Formula	Space group	System	Functional	Remark	Surface energy [J/m2]	experimental value
hafnium tin oxide HfSnO4	P2_1/c	(010) surface, slab thickness = 7.2 Å	PBE	doubtful: it includes the strain energy of another functional's geometry	1.22	-
osbornite (TiN)	-	(001) surface, slab thickness = 6.4 Å	PBEsol	doubtful: it includes the strain energy of another functional's geometry	1.53	-
tetragonal CsO2	I4/mmm	(100) surface, 4.5 Å film	PBE	-	0.17	-
TiGeSi	C2/c	(001) surface, slab thickness = 6.5 Å	PBE	-	1.68	-
WC-type TaC	P-6m2	(11-20) surface, 7.6 Å film	RPBE	doubtful: it includes the strain energy of another functional's geometry	2.54	TaC (phase not stated): mean surface energy 1.29 J/m² (1373 K)
9R-ZnS	R3m	(11-20) surface, 3.8 Å film	PBE	-	0.30	-
Fe5Co	Cmmm	(010) surface, 17.9 Å film	MEAM (force field)	-	2.37	-
Hf4C3N	R-3m	(11-20) surface, slab thickness = 6.6 Å	PBE	-	3.34	-